Computed values

[HSE06] ordered Mg0.375Zn0.625Se0.5Te0.5 (Pm), Sb_{Te} (site 3 of 4), substituted fraction x = 1/8 (remark: doubtful: it includes the strain energy of another functional's geometry): ΔE_sub = 2.20 eV
[HSE06] HfS2Cl2, Te_{Cl} in a sheet, substituted fraction x = 1/12 (remark: doubtful): conduction band minimum below the vacuum level = 4.99 eV
[HSE06] MgCd3Se3Te (P3m1), (11-20) surface, 4.4 Å film: conduction band minimum below the vacuum level = 3.26 eV
[PBEsol] TiCu4ZnAl2 (P4/mmm): electronic DOS in a window of about ±0.4 eV centered on the Fermi energy = 0.393 states/eV per atom
[HISS] Hf2SeTe3 (Pm) (remark: doubtful): calculated minimum direct energy gap = 0.505 eV
[MS1] ordered Hf0.8Ti0.2N(100) surface (I4/m), 3.5 Å slab (remark: doubtful: it includes the strain energy of another functional's geometry): surface energy σ = 1.90 J/m²
[PBEsol+U] Mn3Cr3O8 (C2/m), Ta_{Cr} (site 1 of 2), substituted fraction x = 1/6 (remark: not the ground state): net spin magnetic moment per cell = 45 Bohr magnetons, largest atomic spin magnetic moment = 4.670 Bohr magnetons
[PET-OMat-S (machine-learned potential)] VTiS3 (P21/m), P_{S} (4-fold site), substituted fraction x = 1/18: ΔE_sub = 1.25 eV
[r2SCAN] Sr4Al2Ge2BiAs (Pm) (remark: doubtful: the cell and its end members may not have kept one structure): formation energy referenced to the P21/m phases of Sr2AlGeAs and Sr2AlGeBi = 67.36 meV per atom
[PBEsol] SrCa3Cu4 (P3m1), Ag substituting for Cu (site 2 of 4), 1 in 16: electronic DOS in a window of about ±0.4 eV centered on the Fermi energy = 0.615 states/eV per atom
[HSE06] ZnAs2 (zinc diarsenide) (P43212), (001) surface plane, 4.8 Å slab: calculated minimum direct energy gap = 2.320 eV [experiment: bulk ZnAs2 (P21/c): band gap 0.9 eV (298 K)]
[PBEsol] Hf2Ni12P7 (P-6), W substituting for Hf (18-fold site), 1 in 4: electronic DOS in a window of about ±0.4 eV centered on the Fermi energy = 0.456 states/eV per atom